Computed values

Crystal & Space group & System & Functional & Result \\
\hline
Au4SiSe4 & I-42m, no. 121 & - & r2SCAN+rVV10 & bulk modulus B 36 GPa \\
K2TeSe & Pnma & - & HSE06+D3 & V/N 31.8 Å3/atom \\
Sn17Ge6 & I-43m, no. 217 & - & HSE06 hybrid DFT & calculated bandgap 1.13 eV \\
MgWMoN4 & P2/m, no. 10 & (001) surface & r2SCAN meta-GGA & γ_surf 2.23 J m⁻² \\